Simulation summary

At the r2SCAN+rVV10 level, a top Hf atom (originally bonded to 6 F) carrying 1 CH3 (the surface has 1 F fewer) on amorphous HfOF2 (1.39 nm² cell) (remark: one site of one small amorphous model) shows a Bader charge of the Hf atom of 2.77 e, a Q_Bader(ligands, total) of -0.49 e, a displacement of the Hf atom toward the vacuum of -0.03 angstrom, a d_min(Hf–surface) of 2.01 angstrom and a remaining back-bond count of the Hf atom to the surface of 5.
At the r2SCAN+rVV10 level, a top Hf atom (originally bonded to 5 O) carrying 1 acac (the surface has 1 H on its O atoms) on clean amorphous HfO2 surface (1.19 nm² supercell) (remark: one patch of a glass that a learned potential made) shows a Bader charge of the Hf atom of 2.74 e, a Q_Bader(ligands, total) of -0.68 e, a displacement of the Hf atom toward the vacuum of 0.12 angstrom, a d_min(Hf–surface) of 2.05 angstrom and a remaining back-bond count of the Hf atom to the surface of 5.
At the r2SCAN+rVV10 level, a top Hf atom (originally bonded to 6 F) carrying 3 CH3 (the surface has 3 F fewer) on HfF4 (100) (1.52 nm² supercell) shows a Bader charge of the Hf atom of 2.58 e, a Q_Bader(ligands, total) of -1.56 e, a displacement of the Hf atom toward the vacuum of 0.23 angstrom, a d_min(Hf–surface) of 2.09 angstrom and a remaining back-bond count of the Hf atom to the surface of 4.
According to r2SCAN, Hf_Be in wurtzite BeO (space group P63mc) (remark: may be far off, from a poor partition) has a net atomic charge of Hf from Bader analysis, defect charge state +2 of 2.59 e, a net atomic charge of Hf from Bader analysis, defect charge state +1 of 2.09 e, a net atomic charge of Hf from Bader analysis, defect charge state 0 of 1.58 e, a net atomic charge of Hf from Bader analysis, defect charge state -1 of 0.89 e, a net atomic charge of Hf from Bader analysis, defect charge state -3 of 1.13 e and a net atomic charge of Hf from Bader analysis, defect charge state -4 of 1.45 e.
According to r2SCAN+rVV10, a top Hf atom (originally bonded to already come out onto the surface, 6.3 Å from its site, and has 6 F) carrying 1 C2H5 (the surface has 1 F fewer) on fluorinated (-111)-oriented slab of monoclinic HfO2 with 18.3 × 10¹⁴ fluorine atoms per cm² (after surface restructuring, in a cell of 1.31 nm²) (remark: the surface has many rebuilt forms, and lower ones may exist; the surface is metastable, as it has a lower form) has a Bader charge of the Hf atom of 2.70 e, a Q_Bader(ligands, total) of -0.49 e, a displacement of the Hf atom toward the vacuum of 0.05 angstrom, a d_min(Hf–surface) of 2.18 angstrom and a remaining back-bond count of the Hf atom to the surface of 3.
At the r2SCAN+rVV10 level, a top Hf atom (originally bonded to 6 F) carrying 2 CH3 (the surface has 2 F fewer) on amorphous HfF4 (1.39 nm² cell) (remark: one site of one small amorphous model) shows a Bader charge of the Hf atom of 2.61 e, a Q_Bader(ligands, total) of -1.00 e, a displacement of the Hf atom toward the vacuum of 0.09 angstrom, a d_min(Hf–surface) of 2.06 angstrom and a remaining back-bond count of the Hf atom to the surface of 4.
According to r2SCAN, Hf_Dy in C-type Dy2O3 (lattice site of multiplicity 8 and Wyckoff letter a, bonded to 6 O, bond lengths averaging 2.28 Å) has a net atomic charge of Hf from Bader analysis, defect charge state +1 of 2.70 e and a net atomic charge of Hf from Bader analysis, defect charge state -1 of 2.02 e.
According to r2SCAN, Hf_C in 4H-SiC (substitutional site 2b, coordination number 4 with Si ligands, mean bond length at the site 1.88 Å) has a net atomic charge of Hf from Bader analysis, defect charge state +3 of 1.44 e, a net atomic charge of Hf from Bader analysis, defect charge state +2 of 1.38 e, a net atomic charge of Hf from Bader analysis, defect charge state +1 of 1.17 e, a net atomic charge of Hf from Bader analysis, defect charge state 0 of 0.98 e and a net atomic charge of Hf from Bader analysis, defect charge state -1 of 1.17 e.
At the r2SCAN level, Hf_Y in cubic Y2O3 (24d Wyckoff site with 6 oxygen neighbors, average site–O distance 2.28 Å) (remark: this charge state isn't settled) shows a net atomic charge of Hf from Bader analysis, defect charge state +1 of 2.68 e and a net atomic charge of Hf from Bader analysis, defect charge state -1 of 1.80 e.
According to r2SCAN, Hf_Li in ferroelectric LiTaO3 (space group R3c) has a net atomic charge of Hf from Bader analysis, defect charge state +3 of 2.71 e.
At the r2SCAN level, Hf_Ba in rhombohedral BaTiO3 (space group R3m) shows a net atomic charge of Hf from Bader analysis, defect charge state +2 of 2.64 e.
According to r2SCAN+rVV10, Hf_Al in AlSb (space group F-43m) has a net atomic charge of Hf from Bader analysis, defect charge state +1 of 1.62 e and a net atomic charge of Hf from Bader analysis, defect charge state -1 of 1.21 e.
At the r2SCAN+rVV10 level, Hf_Sb in α-Sb2Te3 shows a net atomic charge of Hf from Bader analysis, defect charge state +1 of 1.81 e.
At the r2SCAN level, Hf on Pb's site in Pb2ZrTiO6 (space group R3m) (on the 3a site with 9 O neighbours at a mean 2.77 Å) shows a net atomic charge of Hf from Bader analysis, defect charge state +2 of 2.67 e.
At the r2SCAN+rVV10 level, Hf_Al in In3AlAs4 (space group P-43m) (alloy with ordered site occupancies) shows a net atomic charge of Hf from Bader analysis, defect charge state +1 of 1.85 e.
At the r2SCAN level, Hf_Si in α-Si3N4 (6c Wyckoff site, 4 N neighbors, mean distance 1.74 Å) shows a net atomic charge of Hf from Bader analysis, defect charge state 0 of 2.42 e, a net atomic charge of Hf from Bader analysis, defect charge state -1 of 2.14 e, a net atomic charge of Hf from Bader analysis, defect charge state -2 of 2.18 e, a net atomic charge of Hf from Bader analysis, defect charge state -3 of 1.91 e and a net atomic charge of Hf from Bader analysis, defect charge state -4 of 2.10 e.